compound & system & theory & remark & ¹¹⁵In quadrupole coupling C_Q (eQV_zz/h) [MHz] \\
\hline
amorphous InGaZnO4 & In atom (bonded to 5 O; 3.29 Å from the defect) at an O vacancy (charge +2; the missing O was bonded to 1 In, 2 Ga and 1 Zn; nearest metals Ga at 2.2 Å, Ga at 2.2 Å, In at 2.3 Å, Zn at 2.7 Å and In at 3.3 Å) & LAK on r2SCAN geometries & such values missed their lab check, which had only other elements; a learned potential made the glass; the sign means little, as η is near 1 & 65 \\